First-principles data

Crystal & Symmetry & System & Method & Remark & ²⁷Al principal hyperfine constant Aii (smallest in magnitude) [MHz] & Principal ²⁷Al hyperfine coupling of second-largest magnitude [MHz] & Principal ²⁷Al hyperfine coupling of largest magnitude [MHz] \\
\hline
wurtzite AlN & P63mc & Hf on Al's site next to Ti on Al's site, charge -1, spin 3/2, about C1 symmetry, nucleus: Al with 4 N at 1.82 to 1.91 Å, 3.12 Å from the atom with the most spin & HSE06 & the ground state is unsure; the isotropic part lacks core polarization & 11.1 & 11.6 & 13.5 \\